DFT results

## wurtzite GaN (P6₃mc, no. 186), As_N-Hᵢ pair, charge -1, atom: N with 4 Ga at 1.91 to 1.99 Å, 2.4 Å from the defect
HSE06 ΔSCF on r²SCAN geometries results
remark: such values missed their lab check
EB(N 1s) − EB(N 1s, perfect crystal): -0.97 eV

## beta-Si3N4 (P63/m), C on N's site next to interstitial O, charge +1, Cs symmetry, local vibrational mode: the highest of 2, mainly a stretch of O-C
r²SCAN results
harmonic wavenumber: 1700 1/cm
vibrational frequency in the harmonic approximation with the defect's C labelled as ¹³C rather than ¹²C: 1667 1/cm
ω_harm (¹⁶O→¹⁸O at defect O): 1654 1/cm

## non-crystalline SiO₂ with 4.1 surface OH groups per square nanometer, (cyclopentadienyl)indium adsorbed, supercell area 1.45 nm², p_gas = 10 Pa
transition-state theory on HSE06-D3(BJ)//r²SCAN+rVV10 results
remark: not checked against measurements; one patch of a glass that a learned potential made; the reference surface relaxed to a lower form; the slab has a lower form
log10 of the equilibrium fractional coverage by the intact molecule at 250 °C, ignoring reactions: -3.8

## m-HfO₂, Hᵢ-Hᵢ pair, charge 0, C1 symmetry, local vibrational mode: the highest of 4, mainly a stretch of H-H
r²SCAN results
1D anharmonic fundamental frequency along this mode: 4055 1/cm
first-overtone band position including anharmonicity: 7882 1/cm
ν_anh(0→1) with D replacing both H: 2916 1/cm
anharmonic H/D frequency ratio: 1.391
relative anharmonic correction to the harmonic frequency: -5.3 %

## Al (Fm3̄m, no. 225), pair of substitutional ruthenium (replacing aluminum) and interstitial hydrogen atoms, supercell of 108 sites, pair distance 3.33 Å, 2 shared host neighbours, H with 4 neighbouring Al
r²SCAN results
closest H-Al contact: 1.84 angstrom

## LaPdAs (P6₃/mmc, no. 194), r²SCAN geometry
LAK results
remark: its Fermi surface is small, so slight doping could change this greatly
average Fermi velocity: 3.45 ×10⁵ m/s

## the fcc Cu(111) / 12 Cl atoms per nm² / fcc Cu(111) junction, listed from the bottom up, close-packed rows parallel, the two leads aligned
r²SCAN results
remark: an idealized interface
average net charge of the interlayer's chlorine atoms from Bader partitioning: -0.53 e
smallest distance between an chlorine atom and any copper atom: 2.36 angstrom

## YCBr (C2/m, no. 12), r2SCAN-relaxed structure, b < a < c
r²SCAN + Boltzmann transport with a constant mean free path results
remark: this method missed its lab check; without dispersion, so weakly bound layers or chains may lie too far apart; so anisotropic that a polycrystal's value can lie far from the mean; numerically unsure, as it hardly conducts in one direction
directional mean of the ordinary Hall coefficient for ωcτ ≪ 1 at 295 K (RH < 0 for electrons): -5.00 ×10⁻¹⁰ m³/C

## the reactant complex of the gas-phase silylation AlF3 + SiH4 → Al(SiH3)F2 + HF, singlet
PBE0-D3(BJ)//ωB97X-D3(BJ) results
remark: not checked against measurements
H_rel (298 K, separated reactants as zero): -33.9 kJ/mol

## Re₇B₃ (P6₃mc, no. 186), r²SCAN geometry
LAK + Boltzmann transport with a constant relaxation time results
remark: the same calculation in r2SCAN missed its lab check on Hall coefficients for a constant mean free path; a component's sign depends on the scattering that is assumed
ordinary low-field Hall coefficient RH for B ∥ a at 295 K (negative for electrons): -0.730 ×10⁻¹⁰ m³/C
ordinary Hall coefficient R0 in the low-field limit (T = 295 K, H ∥ c, negative for electrons): -4.08 ×10⁻¹⁰ m³/C
directional mean of the ordinary Hall coefficient for ωcτ ≪ 1 at 295 K (RH < 0 for electrons): -1.84 ×10⁻¹⁰ m³/C

## Ti5Si3 (P63/mcm), dissolved Au, rich limits set by the pure elements or spontaneous vacancies, ignoring other compounds
optB86b-vdW on r²SCAN geometries results
remark: the same calculation in r2SCAN missed its lab check
Ti-rich equilibrium activation enthalpy of diffusion via V_Ti, with its most stable site as the zero of energy: 6.98 eV
activation energy for Ti-vacancy-mediated diffusion at equilibrium under Si-rich conditions, referenced to the most stable site: 3.98 eV

## indium gallium oxide (amorphous, 3 In per 1 Ga), O atom (bonded to 4 In; to 3 In without the defect; 3.60 Å from the defect) at interstitial H (charge +1; as a hydroxyl; nearest metals In at 2.7 Å, In at 2.8 Å, In at 2.8 Å, In at 3.0 Å and In at 3.0 Å)
r²SCAN results
remark: not checked against measurements; a learned potential made the glass; includes a lasting rearrangement of the glass; without the cell's charged background, about 0.2 eV higher per unit of positive charge; with the core hole its sign may differ
initial-state O 1s core-level shift (CLS) from the mean O binding energy in the defect-free film: 0.16 eV
O 1s binding energy shift in the initial-state approximation, relative to the same atom without the defect: 0.56 eV

## indium zinc oxide (amorphous, 1 In per 3 Zn), O atom (bonded to 1 In and 4 Zn; 2.92 Å from the defect) at an O vacancy holding two H (charge 0; as two H on metals; the missing O was bonded to 1 In and 3 Zn; nearest metals Zn at 2.1 Å, Zn at 2.1 Å, Zn at 2.3 Å, In at 2.3 Å and Zn at 3.2 Å)
r²SCAN results
remark: such values missed their lab check; a learned potential made the glass
¹⁷O quadrupolar coupling constant C_Q: 1.54 MHz
ηQ: 0.40

## initially bare Si(100), with buckled dimers (p(2×2)), after adding 10.2 Cl per nm², one impact of a neutral 25 eV Ar atom, incident along the normal, aimed at a point 0.1 Å from the highest Si atom, on a line that passes 1.85 Å from Cl 1.0 Å above the top and 0.10 Å from Si at the top, slab at 0 K, depths below the host's highest atom, negative above it
r²SCAN molecular dynamics results
remark: one trajectory, not a mean
projectile kinetic energy at 1.2 fs: 25.02 eV
projectile kinetic energy at 7.1 fs: 24.92 eV
projectile kinetic energy at 13.1 fs: 24.00 eV
projectile kinetic energy at 19.2 fs: 20.12 eV
projectile kinetic energy at 26.5 fs: 9.98 eV
projectile kinetic energy at 30.4 fs: 3.60 eV

## polar Pca2₁ phase of Hf₀.₅Zr₀.₅O₂ with 6.25 cat.% Sr and compensating vacancies on 3.12% of O sites, (001) film, biaxial strain ε = 0%, one quasi-random cation arrangement in a Hf₁₅Zr₁₅Sr₂O₆₂ cell
LDA results
remark: not checked against measurements
lattice parameter a: 5.219 angstrom
lattice constant b: 5.002 angstrom
unit-cell parameter c: 5.063 angstrom

## TiN (Fm3̄m, no. 225), random substitution of titanium by aluminum, concentration 12% on the titanium sublattice, 5.8 per 100 sites overall, frozen ions, orientationally averaged
PBEsol + Kubo-Greenwood results
remark: not checked against measurements
residual (zero-temperature) resistivity: 26.4 μΩ·cm
concentration-normalised residual resistivity of the defects: 4.6 μΩ cm per % of sites